Formula; System; Theory; Remark; Result
CuGaP2S6 monolayer with the CuInP2S6 prototype structure; in a form with the mobile ion in the middle plane, moved towards the other metal, on the polar form's lattice; LDA; not checked against measurements; ΔE relative to the polar state 183.23 meV per 10-atom cell
CuScP2Se6 monolayer with the CuInP2S6 prototype structure; undistorted form, lattice and atoms fully relaxed; LDA; "not checked against measurements; it has no polar well"; ΔE relative to the polar state 0.0 meV per 10-atom cell
CuYP2Se6 monolayer with the CuInP2S6 prototype structure; lowest-energy structure from a 2×1 supercell search, polar-phase lattice, space group P21; r2SCAN+rVV10; "not checked against measurements; only roughly relaxed, and may have returned to the polar or another known form"; "ΔE relative to the polar state -82 meV per 10-atom cell; absolute value of the vacuum-level step across it 0.00 V; separation of the two outermost atomic planes 3.95 angstrom"
a CuInP2S6-type monolayer of CuBiP2S6; in a form with the mobile ion in the middle plane, moved towards the other metal, on the polar form's lattice; r2SCAN+rVV10; not checked against measurements; ΔE relative to the polar state 176.49 meV per 10-atom cell